Within r2SCAN+rVV10, a (121)-oriented surface of ordered InTe0.75Se0.25 (space group P2/c) (terminated by In4Te3Se over In4Te3Se) is found to have an electron work function of 4.50 eV.
A (010)-oriented surface of Hf4CuSi4 (space group C2/m) (terminated by Hf4CuSi4 over Hf4CuSi4) was studied in r2SCAN meta-GGA, where its electron work function equals 4.23 eV.
Within r2SCAN meta-GGA, a (001)-oriented surface of Cu3Al (space group I4/mmm) (terminated by 2 Cu over CuAl) is found to have an electron work function of 4.34 eV.
Within r2SCAN meta-GGA, the (100) surface of NbVP (space group Pnma) (ending in P over V) is found to have an electron work function of 4.60 eV.
A (11-21)-oriented surface of Ca6Sn2Ge (space group P-62m) (terminated by a half-occupied layer of Sn over CaGe) was studied in r2SCAN meta-GGA, where its electron work function equals 3.41 eV.
Within r2SCAN meta-GGA, a (101)-oriented surface of ZrNiGa2 (space group I4mm) (terminated by Ga over 3 Zr) is found to have an electron work function of 4.04 eV.
A (10-1)-oriented surface of Sc4SiTe3 (space group P2/c) (terminated by Sc over Sc2SiTe3) was studied in r2SCAN meta-GGA, where its electron work function equals 3.53 eV.
A (10-11)-oriented surface of CaZnGe (space group P-6m2) (terminated by Ca over a half-occupied layer of Zn and 2 Ge) was studied in r2SCAN meta-GGA, where its electron work function equals 2.77 eV.
Within r2SCAN meta-GGA, a (102)-oriented surface of LuCuAs2 (space group P4/nmm) (terminated by CuAs over Lu) is found to have an electron work function of 4.11 eV.
A (10-11)-oriented surface of Co7Ge4 (space group P-6m2) (terminated by a half-occupied layer of Ge over Co) was studied in r2SCAN meta-GGA, where its electron work function equals 4.59 eV.
Within r2SCAN meta-GGA, the (001) surface of Pt3Ge (space group C2/m) (ending in Ge over 2 Pt) is found to have an electron work function of 4.93 eV.
Within r2SCAN meta-GGA, a (111)-oriented surface of VMn (space group Pm-3m) (terminated by Mn over V) is found to have an electron work function of 3.92 eV.
The (100) surface of CaPt2Si2 (space group P4/nmm) (ending in CaPt2Si2 over CaPt2Si2) was studied in r2SCAN meta-GGA, where its electron work function equals 4.06 eV.
The (111) surface of CuCr2Se4 (space group Fd-3m) (ending in Cu over 3 Se) was studied in r2SCAN meta-GGA, where its electron work function equals 5.76 eV.
A (10-11)-oriented surface of Ni3Pd2 (space group R-3m) (terminated by a half-occupied layer of Ni over Pd, Ni and Ni) was studied in r2SCAN meta-GGA, where its electron work function equals 4.68 eV.
The (112) surface of UPb (space group I41/amd) (ending in UPb over UPb) was studied in r2SCAN meta-GGA, where its electron work function equals 3.68 eV.
A (013)-oriented surface of La5N4F (space group Immm) (terminated by a half-occupied layer of La over N, La and N) was studied in r2SCAN meta-GGA, where its electron work function equals 2.53 eV.
Within r2SCAN+rVV10, a (001)-oriented surface of Cu2HgSnTe2S2 (space group C2) (terminated by Hg over Te) is found to have an electron work function of 5.12 eV.
A (100)-oriented surface of thiospinel CuZr2S4 (terminated by a half-occupied layer of Cu over Zr2S4) was studied in r2SCAN meta-GGA, where its electron work function equals 4.19 eV.
The (100) surface of NbRuB (space group Pmma) (ending in half a plane of Ru over B) was studied in r2SCAN meta-GGA, where its electron work function equals 4.28 eV.
Within r2SCAN meta-GGA, a (100)-oriented surface of ScPd2Ga (space group Fm-3m) (terminated by 2 Pd over ScGa) is found to have an electron work function of 4.66 eV.
Within r2SCAN meta-GGA, a (10-10)-oriented surface of Pt2ZrAl (space group P63/mmc) (terminated by Pt2Zr over Pt2Zr) is found to have an electron work function of 4.07 eV.
Within r2SCAN meta-GGA, a (010)-oriented surface of TiBi2 (space group Fddd) (terminated by a half-occupied layer of Ti2Bi2 over Bi) is found to have an electron work function of 3.97 eV.
A (101)-oriented surface of LaFe2Ge2 (space group I4/mmm) (terminated by a half-occupied layer of La over Fe) was studied in r2SCAN meta-GGA, where its electron work function equals 2.49 eV.
Within r2SCAN meta-GGA, the (110) surface of Sc4InAl3 (space group Pmma) (ending in Sc2Al2 over Sc2InAl) is found to have an electron work function of 3.57 eV.
Within r2SCAN meta-GGA, a (110)-oriented surface of Y2ScMgO (space group P4/mmm) (terminated by 2 Y over ScMgO) is found to have an electron work function of 2.85 eV.
The (001) surface of Gd2Re3B6 (space group C2/c) (ending in Re over Gd) was studied in r2SCAN meta-GGA, where its electron work function equals 3.74 eV.
Within r2SCAN meta-GGA, a (100)-oriented surface of skutterudite IrP3 (terminated by a half-occupied layer of P over P and Ir) is found to have an electron work function of 5.34 eV.
A (110)-oriented surface of MgCu2-type ZrZn2 (terminated by ZrZn over Zn) was studied in r2SCAN meta-GGA, where its electron work function equals 3.82 eV.
A (001)-oriented surface of SrTiVO5 (space group C2/c) (terminated by O over SrVO) was studied in r2SCAN meta-GGA, where its electron work function equals 2.82 eV.
The (100) surface of Zr3Zn3C (space group Fd-3m) (ending in 4 Zr over Zr) was studied in r2SCAN meta-GGA, where its electron work function equals 3.55 eV.
Within r2SCAN meta-GGA, a (2-1-14)-oriented surface of trigonal Cr5S6 (terminated by 3 S over 5 Cr) is found to have an electron work function of 4.58 eV.